| crystal | symmetry | case | theory | remark | result |
|---|---|---|---|---|---|
| V2MoGe6 | C222 | - | DFT-r2SCAN | - | N(E) within ~0.2 eV of E$_F$ 0.480 states/eV per atom |
| CoPtCu4 | P-3m1 | (10-10) surface, 4.5 Å film | optPBE-vdW | doubtful: it includes the strain energy of another functional's geometry | surface energy γ 1.70 J/m2 |
| C1 N1 | Pnnm | - | optB88-vdW | - | calculated maximum bandgap in the neighbourhood of the Fermi energy 4.098 eV; calculated energy gap between occupied and unoccupied states 4.098 eV |
| Cd5 Hg1 S6 | P2 | Bi-on-S substitution (Bi$_{S}$) (next to 4 Cd), 1 in 12 | DFT-HSE06 | - | calculated energy gap between occupied and unoccupied states 0.000 eV |
| Ga1 In2 P1 Sb2 | P3m1 | neutral Ga on the P site (Ga$_{P}$), 24-atom cell, from the pure elements | DFT-r2SCAN | - | E$_f$ 1.59 eV |
| CdCN2 | R-3m | (11-20) surface, 15.9 Å film | r²SCAN+D3(BJ) | - | electron affinity 2.50 eV |
| lithium oxide (Li$_2$O) | P4$_2$/mnm | (001) surface plane, 4.6 Å film | HISS | - | calculated minimum direct band gap 4.777 eV |
| Cd1 Ge2 O6 Sn1 | C2/c | - | HISS | - | calculated minimum direct band gap 2.560 eV; harmonic mean of the directional hole effective masses 1.341 m_e |